PBEsol run on Ti2N2O (Cmc21), [100] axis strained by +1.5%, remaining dimensions unchanged (remark: doubtful: the k-points may have missed a band edge, or a crossing of bands) finished: me* = 0.95 mₑ
PET-MAD-S 1.6 (machine-learned potential) run on B8N7P (Cm), +0.8% uniaxial deformation along [100] finished: strain energy = 1.008 meV atom⁻¹, uniaxial tensile stress (negative in compression) = 6.150 GPa
rev-vdW-DF2 run on PbGe4SiN8 (C2/m) finished: mean atomic volume = 11 Å³ per atom
HSE06@PBE run on Cs3ZnCl5 (I4/mcm) finished: calculated VBM–CBM gap = 5.9 eV
PBEsol+D3(BJ) run on zincblende CdS (remark: doubtful: it includes the strain energy of another functional's geometry) finished: total energy per atom referenced to the wurtzite (B4) structure = 1.34 meV atom⁻¹
PBEsol run on PbWO5 (Pm) (remark: doubtful) finished: harmonic mean of the directional hole effective masses = 1.996 mₑ
r2SCAN run on cubic SrTaO3 finished: frequency of the lowest Γ-point optical mode (negative values denote imaginary frequencies) = 92.75 cm-1
r2SCAN run on AlBN2 (P3m1) (remark: doubtful) finished: me* = 0.76 mₑ